First-principles data

Compound	Space group	Method	Result
C₁₃H₁₄O₂S₂	P-1, no. 2	r2SCAN+rVV10	electron occupation of the 3p subshell per sulfur atom 3.8; occupied S 3p band centre relative to the VBM -2.64 eV
intermetallic La₂ZnGa₂	C2/m, no. 12	r2SCAN	C11 79.6 GPa; C12 45.9 GPa; C13 34.4 GPa; C22 111 GPa; C23 29.3 GPa; C33 102 GPa